Simulation summary

bare Cu(111) substrate, ordered monolayer of the thiol C6H6S (R-SH → RS* + ½ H2, R = phenyl), molecular coverage 3.64 nm⁻², 1 per periodic cell
functional: BEEF-vdW on rev-vdW-DF2 geometries
remark: not checked against measurements; without the metal adatoms that real thiolates bind
monolayer formation energy per molecule from the uncoated substrate and the vapor (negative values favorable): -0.96 eV

Al₂O₃(0001) (α phase, clean surface), ordered monolayer of the thiol C11H22S (R-SH → RS* + H*, R = undec-10-enyl, H* on a surface anion), molecular coverage 3.41 nm⁻², 2 per periodic cell
functional: optB88-vdW on rev-vdW-DF2 geometries
remark: not checked against measurements
monolayer formation energy per molecule from the uncoated substrate and the vapor (negative values favorable): -2.63 eV